DFT results

Calculations on initially clean monoclinic HfO2(-111) with 3.1 HCl per nm² adsorbed (1.31 nm² cell) with r2SCAN+rVV10 (remark: a rebuilt layer, which a real surface needn't reach) yield a mean net atomic charge (Bader) before modification, surface O that gains 1 added H neighbours of -1.28 e, a Q_Bader (mean, after modification) of surface O bonded to 1 added H of -1.31 e, an initial mean bond distance to back-bonded Hf neighbors, intact bonds, for surface O that takes up 1 added H of 2.021 Å and an avg. O-Hf back bond length, modified surface, intact bonds, surface O with 1 added H of 2.148 Å.
With r2SCAN+rVV10, we obtain for Br-substituted rutile TiO2(110) (initially bare, 0.9 O/nm² replaced, 2 Br per O) (1.15 nm² cell) (remark: a rebuilt layer, which a real surface needn't reach; sensitive to the slab's thickness) a mean net atomic charge (Bader) before modification, surface Ti that gains 1 added Br neighbours of 2.33 e, a Q_Bader (mean, after modification) of surface Ti bonded to 1 added Br of 2.29 e, an initial mean bond distance to back-bonded O neighbors, intact bonds, for surface Ti that takes up 1 added Br of 1.991 Å and an avg. Ti-O back bond length, modified surface, intact bonds, surface Ti with 1 added Br of 1.953 Å.
With r2SCAN+rVV10, we obtain for HF/AlN(10-10) (1.1 molecules nm⁻² adsorbed on the clean surface) (0.93 nm² cell) a mean net atomic charge (Bader) before modification, surface Al that gains 1 added F neighbours of 2.43 e, a Q_Bader (mean, after modification) of surface Al bonded to 1 added F of 2.54 e, an initial mean bond distance to back-bonded N neighbors, intact bonds, for surface Al that takes up 1 added F of 1.810 Å and an avg. Al-N back bond length, modified surface, intact bonds, surface Al with 1 added F of 1.889 Å.
With r2SCAN+rVV10, we obtain for Si(111), with one H on each top Si atom, after adsorbing 3.5 HCl per nm² (1.15 nm² cell) (remark: a rebuilt layer, which a real surface needn't reach) a mean net atomic charge (Bader) before modification, surface Si that gains 1 added H neighbours of -0.01 e, a Q_Bader (mean, after modification) of surface Si bonded to 1 added H of 0.69 e, a mean interatomic distance, prior to modification, along the Si–Si back bonds that stay intact, for surface Si binding 1 added H of 2.351 Å and an avg. Si-Si back bond length, modified surface, intact bonds, surface Si with 1 added H of 2.340 Å.
With r2SCAN+rVV10, we obtain for a rearranged form of amorphous SiO2 with F, after adsorbing 4.1 HF per nm² (1.45 nm² cell) (remark: a rebuilt layer, which a real surface needn't reach; one patch of a glass that a learned potential made) a mean net atomic charge (Bader) before modification, surface Si that gains 1 added F neighbours of 3.37 e, a Q_Bader (mean, after modification) of surface Si bonded to 1 added F of 3.38 e, an initial mean bond distance to back-bonded O neighbors, intact bonds, for surface Si that takes up 1 added F of 1.616 Å and an avg. Si-O back bond length, modified surface, intact bonds, surface Si with 1 added F of 1.603 Å.
With r2SCAN+rVV10, we obtain for F/NH-terminated β-Si3N4(0001) (6.0 F/nm², 6.0 NH/nm²) after adsorption of 2.7 HF/nm² (1.50 nm² cell) (remark: a rebuilt layer, which a real surface needn't reach) an average Bader atomic charge before the modification, for lifted surface N bonded to 3 of the added H of -2.01 e and an average Bader charge after modification on lifted surface N bonded to 3 added H of -1.13 e.